We ran r2SCAN+rVV10 on a short-circuited RuAl(110)/Hf0.5Zr0.5O2(001)/RuAl(110) capacitor with a ferroelectric Pca2_1 film (8 cation planes thick, ordered alloy, CsCl-type RuAl strained to fit the film, abrupt single-domain model, polarization counted from cubic fluorite, with 1 O removed for each outermost cation at its top interface, polarized away from the top interface, planes counted from the interface that the polarization points away from) (remark: not checked against measurements) and found that its out-of-plane polar cation-anion offset in cation plane 2 is 0.28 Å, its out-of-plane polar cation-anion offset in cation plane 3 is 0.30 Å, its out-of-plane polar cation-anion offset in cation plane 4 is 0.30 Å, its out-of-plane polar cation-anion offset in cation plane 5 is 0.30 Å, its out-of-plane polar cation-anion offset in cation plane 6 is 0.31 Å and its out-of-plane polar cation-anion offset in cation plane 7 is 0.31 Å.

When a shorted capacitor of polar (Pca21) ZrO2 (001) on Ti-ended TiN(111) and under Mo(110) (8 cation planes thick, rock-salt TiN and bcc Mo strained to fit the film, abrupt single-domain model, polarization counted from cubic fluorite, polarized toward the top interface, planes counted from the interface that the polarization points away from) is calculated with r2SCAN+rVV10 (remark: not checked against measurements), the out-of-plane polar cation-anion offset in cation plane 2 is 0.30 Å, the out-of-plane polar cation-anion offset in cation plane 3 is 0.31 Å, the out-of-plane polar cation-anion offset in cation plane 4 is 0.31 Å, the out-of-plane polar cation-anion offset in cation plane 5 is 0.32 Å, the out-of-plane polar cation-anion offset in cation plane 6 is 0.32 Å and the out-of-plane polar cation-anion offset in cation plane 7 is 0.32 Å.

We ran r2SCAN+rVV10 on a Pca2_1 Hf0.5Zr0.5O2(001) ferroelectric capacitor with Si-terminated CoSi2(001) electrodes under short-circuit boundary conditions (8 cation planes thick, ordered alloy, fluorite-type CoSi2 strained to fit the film, abrupt single-domain model, polarization counted from cubic fluorite, with 1/2 N added for each outermost cation at its top interface, polarized toward the top interface, planes counted from the interface that the polarization points away from) (remark: not checked against measurements; the electrode is strained by up to 5.1%) and found that its out-of-plane polar cation-anion offset in cation plane 2 is 0.27 Å, its out-of-plane polar cation-anion offset in cation plane 3 is 0.27 Å, its out-of-plane polar cation-anion offset in cation plane 4 is 0.27 Å, its out-of-plane polar cation-anion offset in cation plane 5 is 0.27 Å, its out-of-plane polar cation-anion offset in cation plane 6 is 0.27 Å and its out-of-plane polar cation-anion offset in cation plane 7 is 0.26 Å.